LAK on r²SCAN geometries run on a-InGaZnO (In:Ga:Zn = 1:3:2), O atom (bonded to 2 Ga and 1 Zn; 3.62 Å from the defect) (the higher in coupling of 2 such) at interstitial H (charge -1; as a hydroxyl; nearest metals Ga at 2.4 Å, Zn at 2.6 Å, In at 2.9 Å, Zn at 3.0 Å and Zn at 3.0 Å) (remark: such values missed their lab check; a learned potential made the glass; metals trap two of the electrons, and in HSE06 such forms are almost never as stable as charge +1; includes a lasting rearrangement of the glass) finished: electric quadrupole coupling constant C_Q of the O-17 nucleus = 5.45 MHz